binary-encounter-Bethe (BEB) theory on Hartree-Fock orbitals with an ωB97M-V threshold run on gaseous WCl4, name: tungsten tetrachloride (remark: not checked against measurements; Hartree-Fock's electronic state may differ from DFT's) finished: total cross section for ionization by electron impact at 70 eV = 16.0 Å², total cross section for ionization by electron impact at 100 eV = 15.5 Å², total cross section for ionization by electron impact at 200 eV = 12.2 Å², total cross section for ionization by electron impact at 500 eV = 7.08 Å², total cross section for ionization by electron impact at 1000 eV = 4.27 Å²
r2SCAN+rVV10 run on ZrO2:(La,H) in the polar Pca2₁ phase, 6.25% cation-site La and 3.12% anion-site H, unstressed, one Zr30La2O62H2 special quasi-random structure, single-domain, long axis labelled 1, positive 3 along the polarization relative to the fluorite parent phase (remark: not checked against measurements) finished: elastic tensor component C44 = 85 GPa, elastic tensor component C55 = 81 GPa, elastic tensor component C66 = 113 GPa
RPBE on r2SCAN+rVV10 geometries run on short-circuited NbN(111)/GaN(0001)/NbN(111) capacitor with a wurtzite film and N-terminated electrodes, single-domain film of 8 cation layers, sharp interfaces, rocksalt NbN electrodes strained to the film lattice (remark: the same calculation in r2SCAN+rVV10 missed its lab check; includes any change in the interface's bonding) finished: n-type Schottky barrier for P away from the electrode relative to P toward it = 0.36 eV
r²SCAN run on O vacancy with added NH near the interface of amorphous Al2O3 on amorphous In3GaZn2O8, a-In3GaZn2O8 side of interface 1, d = 0.4 Å (remark: one site in one model; not checked against measurements) finished: E_bind (>0 = bound) relative to free NH•, charge +1 before and after = 3.85 eV, E_bind (>0 = bound) relative to free NH•, charge 0 before and after = 4.87 eV
r2SCAN+rVV10 run on amorphous SiO2 slab with an areal density of 4.1 OH per nm², etch step (*O)2SiF2 + H2O(g) → (*O)SiF2(OH) + *OH (H2O breaking the Si-O back bond; once the site has reacted with 1 HF), initial bond lengths at one Si site: Si–F 1.57 and 1.58 Å, Si–O 1.59 and 1.61 Å, cell area 1.45 nm² (remark: one patch of a glass that a learned potential made; one site of one small amorphous model; the surface is metastable, as it has a lower form) finished: zero-point vibrational energy correction to the barrier from the adsorbed state = -0.11 eV, ZPE(TS) − ZPE(separated reactants) = -0.01 eV, ZPE correction to E_ads before reaction = 0.1 eV, reaction ZPE change, ΔZPE_rxn (product minus separated reactants) = 0.08 eV
r2SCAN+rVV10 run on H2Se adsorbed on TiN(111) terminated by a NH monolayer that continues the N sublattice, adsorbed as the whole molecule, 1.08 per square nanometre (remark: an idealized termination) finished: closest nonbonded contact between adsorbate Se and surface H = 2.90 Å, largest Se-H bond length change, adsorbed minus free molecule = 0.010 Å
scalar-relativistic r2SCAN run on isolated system of one neutral beryllium atom and one neutral silicon atom, lowest state found, E(AB) − E(A) − E(B) (remark: not checked against measurements) finished: pair potential V(r) at r = 2 Å = -1.797 eV
r²SCAN run on non-crystalline In–Ga–Zn oxide with [In]:[Ga]:[Zn] = 5:1:3, Zn atom (bonded to 4 O; 3.07 Å from the defect) at an O vacancy (charge 0; the missing O was bonded to 2 In and 2 Zn; nearest metals In at 1.4 Å, Zn at 1.8 Å, Zn at 2.6 Å, In at 2.6 Å and Zn at 3.1 Å) (remark: such values missed their lab check; a learned potential made the glass) finished: ⁶⁷Zn quadrupolar coupling constant C_Q = 16.7 MHz, quadrupolar asymmetry = 0.59
ωB97M-V//ωB97X-D3(BJ) run on gas-phase dissociation SnMe2Br2 → SnMe2Br + Br (remark: not checked against measurements) finished: energy required to break the bond at T = 0 K = 3.41 eV
r2SCAN ΔSCF on HSE06 geometries run on Al2O3 on Al0.25Ga0.75N(0001), O atom (bonded to 3 Al at 1.73 to 1.89 Å; 2.7 Å from the defect's centre; 5.2 Å into the amorphous Al2O3 from the interface at the Ga face (0001) of Al0.25Ga0.75N) at an O vacancy (charge +2; 3.2 Å into the amorphous Al2O3 from the interface at the N face (000-1) of Al0.25Ga0.75N) in a stack (remark: atoms' shifts narrowly missed their lab check; one small model of the interface; the glass has partly ordered; includes a wider rearrangement of the stack; atoms move off their sites) finished: O 1s binding energy shift relative to the average inside the defect-free amorphous Al2O3 = 1.53 eV
CCSD(T)//ωB97X-D3(BJ) run on gaseous MnMe(CO)2, name: dicarbonyl(methyl)manganese (remark: not checked against measurements; spin-contaminated) finished: vertical detachment energy (VDE) of the anion = 1.72 eV
PBEsol on r2SCAN geometries run on gallium antimonide (GaSb) in F-43m, hexagonal stacking inclusion, four layers thick, on (111), two-interface total (remark: not checked against measurements) finished: fault energy per unit area = 93.4 mJ/m²
PBE0-D3(BJ)/SMD//B3LYP-D4 run on H2PO4⁻-mediated Hf–O bond scission in the HfO2 model cluster Hf(OH)3-OHf(OH)3 in water, 1 M etchant, 3 more waters treated explicitly, bond from the metal to the incoming group forms first (remark: this method missed its lab check; the metal has fewer neighbors than in many solids, so may react far more easily than its film; the metal may hold too few waters; ωB97M-V's barriers on metals are below measured ones; forms with a further bridge, which can be much lower, were left out) finished: ΔG‡(25 °C, largest rise from reactants or any earlier minimum) = 65.7 kJ mol⁻¹, log10 of the pseudo-first-order Eyring rate constant per bond in s⁻¹ at 25 °C and 1 mol/L etchant = 1.3
r²SCAN run on N on O's site in amorphous In-Zn oxide (In:Zn = 2:1), charge -1, as a nitride ion, with N bonded to In at 2.08 Å, In at 2.15 Å, In at 2.17 Å, In at 2.21 Å (remark: a learned potential made the glass) finished: largest harmonic vibrational wavenumber with only the defect atoms free to move = 669 1/cm, QTAIM charge of that N atom = -1.52 e
r²SCAN run on Ta replacing Co at the Σ11 (113)[1-10] STGB in fluorite-structure CoSi2, replacing Co at the most compressed boundary site, coverage of one solute atom per 0.94 nm² (remark: not checked against measurements; the solute relaxes over 1 Å off that site) finished: E_seg relative to a substitutional site in bulk CoSi2 (negative if bound) = -0.23 eV
GGA-PBEsol run on Au at the coincidence interface of Cu(111) with bcc Ta(110), one solute atom per 0.78 nm², matched at 14:10 surface cells, rotated by 10.2°, Ta strained by 3.1% and -2.7% (remark: the same calculation in r2SCAN missed its lab check; an idealized interface, with no sites tried inside the Ta; the conductor would break within itself first) finished: Rice-Wang change in work of separation per solute atom, solute on the Ta fracture surface (negative if embrittling) = -0.50 eV